Calculated properties

Formula  Case  Functional  Minimum Mo(ads)-Mo(surf) bond distance [Å]  Shortest C–Mo bond length between adsorbate and surface [Å]  Shortest O–Mo bond length between adsorbate and surface [Å]  Longest Mo-C bond length in the adsorbate [Å]  Maximum C-C bond length within the adsorbate [Å]  Longest C-O bond length in the adsorbate [Å]
Mo(C6H6)(CO)3 on H-precovered Mo(110) (11.4 H/nm²)  cell cross-section 1.75 nm^2  rev-vdW-DF2  2.83  2.18  2.13  2.38  1.43  1.36